Calculated properties

HSE06 predicts that trigonal Sc₂O₂Se (P3̄m1) has a calculated band gap of 2.1 eV.

HSE06 predicts that cubic Yb₂MnSe₄ (Fd3̄m) has a calculated band gap of 1.1 eV.